formula; space group; method; modulus of rigidity [GPa]; Young's modulus of elasticity [GPa]
Cd2PI; I-42d, No. 122; r²SCAN; 12; 31
RuCd2Sb; P42/mnm; r²SCAN; 43; 110